Computed values

Al₄GaInP₆ (space group P3m1, no. 156), zinc substituting for indium, 1/4 substitution by hybrid DFT (HSE06) (remark: doubtful) -> total spin magnetic moment of the cell 0.000 Bohr magnetons, largest local magnetic moment (spin contribution) 0.000 Bohr magnetons
Hf5ZrN4O6 (space group Cm), F substituting for O (site 2 of 6), 8.33% F by DSH (remark: doubtful) -> total spin magnetic moment of the cell 0.000 Bohr magnetons, largest local magnetic moment (spin contribution) 0.000 Bohr magnetons
W4SiSe7 (space group Cm), far pair by DFT (LDA) (remark: doubtful) -> total spin magnetic moment of the cell 0.001 Bohr magnetons
LiLa2RuO6 (space group P21/c), neutral H interstitial, 40-atom cell by r²SCAN+D3(BJ) (remark: not the ground state) -> total spin magnetic moment of the cell 11 Bohr magnetons, largest local magnetic moment (spin contribution) 1.717 Bohr magnetons
Pt₂VS₆ (space group P3̄m1, no. 164), chromium substituting for vanadium, 1/4 substitution by hybrid DFT (HSE06) -> total spin magnetic moment of the cell 5.267 Bohr magnetons, largest local magnetic moment (spin contribution) 3.077 Bohr magnetons, density of states within about 0.4 eV of the Fermi energy 0.115 states/eV per atom, spin polarisation in the vicinity of the Fermi level 32.65 %
cubic strontium titanate (space group Pm3̄m, no. 221), arsenic substituting for oxygen, 1/24 substitution by HISS -> total spin magnetic moment of the cell 1 Bohr magnetons, largest local magnetic moment (spin contribution) 0.402 Bohr magnetons
Li₃ClI₂ (space group Imm2, no. 44), neutral vacancy on the chlorine sublattice, 30-atom simulation cell by r²SCAN+rVV10 -> total spin magnetic moment of the cell 1 Bohr magnetons, largest local magnetic moment (spin contribution) 0.069 Bohr magnetons
silver tetracyanoborate (AgBC₄N₄) (space group P4̄3m, no. 215), gallium substituting for nitrogen, 1/16 substitution by MS1 -> total spin magnetic moment of the cell 2 Bohr magnetons, largest local magnetic moment (spin contribution) 0.795 Bohr magnetons
NbCrSr₂O₆ (space group C2/m, no. 12), fluorine substituting for oxygen (5-fold site), 1/18 substitution by r²SCAN+rVV10 (remark: not the ground state) -> total spin magnetic moment of the cell 8 Bohr magnetons, largest local magnetic moment (spin contribution) 2.400 Bohr magnetons
LiNbO3-type magnesium titanate (space group R3c, no. 161), tellurium substituting for magnesium, 1/8 substitution by LDA+U -> total spin magnetic moment of the cell 2 Bohr magnetons, largest local magnetic moment (spin contribution) 0.559 Bohr magnetons
chalcopyrite ZnGeP2 (space group I-42d), Ag substituting for Ge, 1 in 8 by vdW-DF2 (remark: doubtful: the moment doesn't fit the electron count, so bands are partly filled on this k-mesh) -> total spin magnetic moment of the cell 0.682 Bohr magnetons, largest local magnetic moment (spin contribution) 0.060 Bohr magnetons
CsAgSnCl6 (space group P312), neutral Cu interstitial, 27-atom cell by DFT-PBEsol -> total spin magnetic moment of the cell 1 Bohr magnetons, largest local magnetic moment (spin contribution) 0.206 Bohr magnetons
La2Zr2GeO9 (space group C2/m), P substituting for O (site 3 of 7), 1 in 18 by r²SCAN+D3(BJ)-ATM -> total spin magnetic moment of the cell 1 Bohr magnetons, largest local magnetic moment (spin contribution) 0.402 Bohr magnetons
Mg2Zn3S4Se (space group Cm), neutral Zn vacancy (next to 3 S and 1 Se), 30-atom cell by PBEsol+SOC (remark: doubtful: the moment doesn't fit the electron count, so bands are partly filled on this k-mesh) -> total spin magnetic moment of the cell 1.395 Bohr magnetons, largest local magnetic moment (spin contribution) 0.274 Bohr magnetons, largest absolute orbital contribution to an atom's magnetic moment 0.017 Bohr magnetons
NaLaC2O6 (space group Pmc21), B substituting for C (site 1 of 2), 1 in 8 by DD-r²SCANH (remark: doubtful) -> total spin magnetic moment of the cell 1 Bohr magnetons
wolframite-type MgWO4 (space group P2/c), P substituting for O (next to 1 W), 1 in 16 by DFT (r2SCAN) -> total spin magnetic moment of the cell 1 Bohr magnetons, largest local magnetic moment (spin contribution) 0.364 Bohr magnetons